HSE06 with spin-orbit coupling where it matters, averaged at 300 K, over all directions run on Sr2Cd2SbAsF2 [R3m] finished: HSE06 mean hole effective mass mh* = 0.30 m_0
HSE06 with spin-orbit coupling where it matters, averaged at 300 K, over all directions run on Cd3Sr5Sb3F7 [P4/nmm, No. 129] finished: HSE06 mean hole effective mass mh* = 0.37 m_0